Computed values

Compound & Case & Theory & Remark & Harmonic wavenumber (intensity-weighted mean) [cm-1] \\
\hline
alpha-cristobalite SiO$_{2}$ (101) surface carrying 4.9 × 10¹⁴ single silanols/cm² & band of the rock of CH3 bonded to N (mixed with the antisymmetric N-C stretch of CH3 bonded to N; the 4th highest in wavenumber of 4 such; 4 modes per cell) at the reacting site after the step O-H* + SiMe2(NMe2)2 → O-SiMe(NMe2)2* + CH4, in-plane cell area of 1.6 nm² & PBEsol & such values missed their lab check in r2SCAN+rVV10; the product may have lower forms & 1062 \\